DFT results

Calculations on the $\mathrm{N_{O}}$–$\mathrm{N_{O}}$ pair in monoclinic ZrO$_2$ (charge -1, spin 1/2, on the O site with 4 Zr at a mean 2.21 Å and the O site with 4 Zr at a mean 2.21 Å, about Ci symmetry, nucleus: O with 4 Zr at 2.15 to 2.30 Å, 2.79 Å from the atom with the most spin, mean of 2 alike) with DD-PBE0 on HSE06 geometries (remark: this charge is never the stable one) yield an a$_{iso}$(¹⁷O) of -3.25 MHz, a ¹⁷O anisotropic HFCC A$_{aniso}$ (A∥ = A$_{iso}$ + 2A_aniso) of -2.42 MHz and an atomic spin population (Voronoi partitioning) of 0.014 electrons.

With RPBE//r2SCAN+rVV10, we obtain for the ligand transfer F* + SiF3Cl → Cl* + SiF4, which hands Cl to a top Zn atom (originally bonded to 4 F and 1 O) on (10$\bar{1}$0) surface of fluorinated wurtzite-type ZnO, 11.9 F atoms/nm² (surface area of 1.34 nm² per cell) (remark: r2SCAN+rVV10 missed its lab check on barriers; a higher saddle may lie on the way; other bonds change too; the saddle covers only a later part of the step; the saddle may be that of another motion; the surface is metastable, as it has a lower form) an E$_a$ from an intermediate of 0.19 eV and a transition-state energy vs. reactants at infinite separation of 1.85 eV.

With r2SCAN on HSE06 geometries, we obtain for the $\mathrm{Ti_{Ga}}$–$\mathrm{O_{i}}$ pair in β-Ga$_2$O$_3$ (charge 0, spin 1/2, on the Ga site with 6 O at a mean 2.00 Å, about C1 symmetry, nucleus: O with 2 Ga at 1.88 to 1.94 Å, 1 Ti at 1.95 Å and 1 O at 1.97 Å, 1.97 Å from the atom with the most spin) (remark: this charge is never the stable one; in a test radical the isotropic part was over 25% off the all-electron value) an a$_{iso}$(¹⁷O) of -71.3 MHz and a ¹⁷O anisotropic HFCC A$_{aniso}$ (A∥ = A$_{iso}$ + 2A_aniso) of -54.7 MHz.

With r2SCAN+rVV10, we obtain for an O vacancy near the SiO$_2$/strained-Si$_{0.75}$Ge$_{0.25}$(001) interface, strain set by Si (2.0 Å into the amorphous SiO2 from interface 1, total charge 0, reaction: Si-Si + NH3 → Si-NH2 + H-Si) (remark: one path at one site in one model; an end point may not be fully relaxed; may include a change elsewhere in the stack; more than one step, with one saddle converged; not checked against measurements) an activation energy of the forward reaction of 0.91 eV.

Calculations on the gas-phase dissociation W(CO)5(thf) → W(CO)4(thf) + CO (thf: tetrahydrofuran) with PBE0-D3(BJ)//ωB97X-D3(BJ) (remark: not checked against measurements) yield a bond strength (BDE, 0 K) of 1.75 eV.

With DFT-r2SCAN, we obtain for a Si dangling bond (backed by three O) with added H near the interface of SiO2 on Si(001) under 1.5% biaxial compression (3.3 Å into the amorphous SiO2 from interface 2) (remark: one site in one model; a lower structure may be missing; the same calculation in HSE06 missed its lab check) a H dissociation energy to an interstitial site 5.6 Å into a-SiO$_2$, E$_F$ at the Si VBM (positive if bound) of 2.79 eV, a H binding energy (positive if bound) relative to interstitial H 5.6 Å into amorphous SiO$_2$, Fermi level at mid-gap of Si of 3.08 eV and a binding energy of H referenced to interstitial H (5.6 Å into the amorphous SiO$_2$), Fermi energy at the CBM of Si, positive = bound of 3.37 eV.

With ωB97M-V//ωB97X-D3(BJ), we obtain for the gas-phase dissociation RhCp(CO)(thf) → RhCp(CO) + THF (thf: tetrahydrofuran) (remark: not checked against measurements; a ground state's spin is unsure) a bond strength (BDE, 0 K) of 0.98 eV.

Calculations on gaseous LaC14H19O in the saturated vapor over solid La2(OtBu)2(C5H5)4 (molecular solid, P21/c, 2 f.u. per primitive cell, assumed isostructural with the erbium analogue) with rev-vdW-DF2 (remark: this method missed its lab check on differences between like compounds; melting and decomposition are ignored; this method overstates metal-organics' vapor pressures, on average over tenfold; a very soft mode may overstate the entropy and pressure; this functional's sublimation energies depend on the pseudopotentials) yield a mole fraction at the temperature giving a vapor pressure of 1 Torr of 0.42.